Computed values

| crystal | system | method | remark | length of the Ir–H bond [Å] | d_min(Ir–Ir) [Å] | maximum bond distance r_max(Ir–Ir) [Å] |
|---|---|---|---|---|---|---|
| Ir(111), with a quarter layer of O in fcc hollows (2×2) | surface Ir atom (bonded to H and 9 Ir; 1.2 Å below the adsorbate-free surface's top heavy atom; one of 3 alike) beside intact adsorbed GaEt3, coverage 0.98 per nm² | r2SCAN+rVV10 | at best metastable, as a reacted form is lower | 2.00 | 2.70 | 2.72 |